Ge$_4$SSe$_2$Te (Pm) (+0.75% biaxial strain in the (001) plane) was studied in DFT-LDA, where its calculated smallest valence-to-conduction band gap at the same k-point equals 0.751 eV.

Within revTPSS, BaSrCdO$_3$ (Imm2) is found to have a calculated smallest valence-to-conduction band gap at the same k-point of 0.788 eV.